{"compound": "α-cristobalite SiO2(101) with 4.9 NH2 per nm²", "system": "reaction N-H* + InMe3 → N-InMe2* + CH4 (first ligand exchange), 1.63 nm² cell", "method": "HSE06-D3(BJ)//r2SCAN+rVV10 with a CCSD(T) cluster correction", "remark": "not checked against measurements; the surface is metastable, as it has a lower form", "adsorption energy before reaction (negative if bound) [eV]": -1.21, "reaction energy (from the separated reactants to the separated products) [eV]": -1.23, "reaction energy (from the separated reactants to the adsorbed products, before desorption) [eV]": -1.44, "desorption energy of the gaseous product [eV]": 0.22}
{"compound": "gallium and niobium co-doped HfO₂, antipolar orthorhombic phase (Pbca), at 12.5% and 12.5% of cation sites, respectively", "system": "fully relaxed, single Hf₂₄Ga₄Nb₄O₆₄ SQS", "method": "r²SCAN", "remark": "not checked against measurements", "shortest edge of the pseudocubic cell [Å]": 4.960, "middle edge of the pseudocubic cell [Å]": 5.028, "longest edge of the pseudocubic cell [Å]": 5.180}
{"compound": "a-HfO₂ with a surface OH coverage of 6.7 per nm²", "system": "dichlorobis(cyclopentadienyl)hafnium adsorbed on a full inhibitor layer of acetic acid (bound by AcOH + OH* → C2H3O2* + H2O; 6.7 per nm²), less one molecule per cell,, supercell area of 1.19 nm²", "method": "r2SCAN+rVV10", "remark": "a better pose may have been missed; one patch of a glass that a learned potential made", "shortest distance from the molecule's H to an inhibitor's O [Å]": 2.19, "height of the precursor's Hf above the undisturbed layer's top heavy atom [Å]": 2.3, "net Bader charge of the adsorbed molecule [e]": 0.00}
{"compound": "F occupying an interstitial site at the CsCl-type NiAl Σ5 (310)/[001] symmetric tilt grain boundary", "system": "solute coverage 1.29 atoms/nm²", "method": "r2SCAN + Landauer transport", "remark": "this method missed its lab check on pure metals' clean boundaries", "specific resistance added to the clean boundary's [fΩ m²]": 0.090, "specific resistance [fΩ m²]": 0.665, "mean electron reflection probability [%]": 40.0, "Landauer conductance per area [×10¹⁵ S/m²]": 0.6010}
{"compound": "CCCC(CF₂)O_ads → CCCC(CF)O_ads + F_ads on aluminum-terminated theta-phase CuAl₂(001)", "method": "harmonic transition-state theory on RPBE//rev-vdW-DF2", "remark": "the surface itself rearranges", "log10 of the backward rate constant in s⁻¹ (300 °C, per site at unit coverages)": -5.4}
{"compound": "SiMe3(NMe2) adsorbed on bare GaAs(110)", "system": "adsorbed as the whole molecule, 0.74 per square nanometre", "method": "r2SCAN+rVV10", "shortest bond from adsorbate N to surface Ga [Å]": 2.17, "largest change in Si-N bond length on adsorption [Å]": 0.100, "largest change in C-N bond length on adsorption [Å]": 0.037, "largest change in Si-C bond length on adsorption [Å]": -0.022}
{"compound": "Ti solute at the Cu(111)∥bcc-Ta(110) CSL interface", "system": "substitutional Cu site, distance to interface 3.2 Å, area per solute atom 0.78 nm², surface unit cell ratio 14:10, rotation angle 10.2°, Ta strain 3.1% and -2.7%", "method": "r²SCAN", "remark": "not checked against measurements; an idealized interface, with no sites tried inside the Ta", "segregation energy from a substitutional site in bulk Cu (negative if bound) [eV]": -0.24}
{"compound": "amorphous In-Ga-Zn oxide (In:Ga:Zn = 3:1:1)", "system": "In atom (bonded to 5 O at 2.05 to 2.29 Å), defect-free, quenched sample 1", "method": "r²SCAN", "remark": "such values missed their lab check, which had only other elements; a learned potential made the glass", "quadrupole coupling C_Q of ¹¹⁵In [MHz]": 153, "field-gradient asymmetry η": 0.29}